Q: What does Stillinger-Weber (force field) give for CdZn3S3Se (No. 156) (+4.5% (0001) biaxial strain, out-of-plane dimension fixed)?
A: The frequency of the lowest Γ-point optical mode (negative values denote imaginary frequencies) is 48.87 1/cm.

Q: What does LDA give for Ga5PAs4 (No. 160) (biaxially strained by +0.5% in the (0001) plane)?
A: The average electron effective mass is 0.03 mₑ.

Task: estimate the HSE06 result for 2H-AlN.
Answer: calculated VBM–CBM gap 5.5 eV
Experiment gives AlN (P63mc) a band gap of 6.0 eV (direct).

Task: estimate the PET-OMat-S+D3(BJ) (machine-learned potential) result for In3V3N8 (P-6) (-1.6% biaxial strain in the (0001) plane).
Answer: cell volume per atom 14 Å3/atom

Task: estimate the PBE result for Fe6AgSn4 (No. 166).
Answer: DOS within ~0.4 eV of E_F 0.661 states/eV per atom, spin polarisation of the electronic states near the Fermi level -31.48 % and maximum site-projected spin moment 2.110 Bohr magnetons

Q: What does SevenNet-l3i5 (machine-learned potential) give for TiSiO4 (No. 13)?
A: The cell volume per atom is 10 Å3/atom.

Task: estimate the r2SCAN result for IrCu3Al8 (No. 21) (biaxially strained by +3% in the (010) plane) (remark: doubtful).
Answer: ΔE vs. the undeformed cell 16.73 meV per atom

Task: estimate the r2SCAN result for Ba2SrTi3O9 (No. 25) (-1% [010] uniaxial strain).
Answer: calculated VBM–CBM gap 2.3 eV

Task: estimate the PET-MAD-S 1.6 (machine-learned potential) result for CuGaSeTe (I212121) (+2% biaxial strain in the (001) plane).
Answer: ΔE vs. the undeformed cell 3.922 meV per atom and average of the two in-plane principal stresses (tension taken as positive) 1.285 GPa

Q: What does PBEsol give for wurtzite ZnSe (No. 186) (biaxially strained by +2% in the (0001) plane)?
A: The a is 4.059 Å, the unit cell dimension c is 6.460 Å, the ρ is 5.200 g/cm^3, the avg. NN distance r_NN is 2.452 Å, the shortest Zn–neighbor distance in the first coordination shell is 2.452 Å and the d_max from Zn to its first coordination shell is 2.469 Å.
In the lab, unstrained ZnSe (hexagonal, P63mc) shows a = 3.996, c = 6.54 Å. In the lab, unstrained ZnSe (wurtzite, P63mc) shows a density of 5.26 g/cm³ (300 K).

Q: What does r2SCAN give for InBr (Cmcm)?
A: The average electron effective mass is 0.25 mₑ.

Q: What does PBEsol give for Sn4GeSi3 (No. 25) (biaxially strained by +2.4% in the (010) plane)?
A: The cell volume per atom is 28 Å3/atom.

Task: estimate the PBE result for rock salt SrSe.
Answer: ε(0) 12
Experiment gives SrSe (Fm-3m) a static permittivity of 8.5.

Q: What does LDA give for IrPdNi2Ge4 (No. 6) (remark: doubtful: the average over energy may be far from the value at the Fermi level itself, and can even change the other way)?
A: The DOS within ~0.2 eV of E_F is 0.328 states/eV per atom.

Task: estimate the PBE+D3(BJ) result for InGaSe2 (No. 160) (remark: without LO-TO splitting).
Answer: maximum zone-center phonon frequency (no LO-TO splitting) 268 1/cm

Task: estimate the MACE-MPA-0 (machine-learned potential) result for GaAlSb2 (No. 8).
Answer: Debye characteristic temperature from elastic data 249.1 K